Relaxed structures from a DFT study of a free-standing 0.43 nm thick (100) film of W2N (I41/amd); 2 atomic layers

They can include metastable forms, forms that only their symmetry keeps from distorting, and reference structures, such as a clean host or a free molecule. Many lattices were held, and may come from another functional.

A film (4 N and 8 W atoms), relaxed in PBEsol:
12
Lattice="4.2964 0 0 0 7.8595 0 0 0 17.1" pbc="T T F"
N 2.148 3.929 7.334
N 0 5.895 7.334
W 0 3.581 7.484
W 2.148 6.244 7.484
W 0 0.194 7.723
W 2.148 1.77 7.723
W 2.148 4.124 9.377
W 0 5.7 9.377
W 0 2.314 9.616
W 2.148 7.51 9.616
N 0 0 9.766
N 2.148 1.965 9.766

A film (4 N and 8 W atoms), relaxed in r2SCAN:
12
Lattice="4.2964 0 0 0 7.8595 0 0 0 17.1" pbc="T T F"
N 2.148 3.922 7.323
N 0 5.902 7.323
W 0 3.554 7.475
W 2.148 6.27 7.475
W 0 0.209 7.723
W 2.148 1.756 7.723
W 2.148 4.139 9.377
W 0 5.685 9.377
W 0 2.341 9.625
W 2.148 7.484 9.625
N 2.148 1.972 9.777
N 0 7.852 9.777
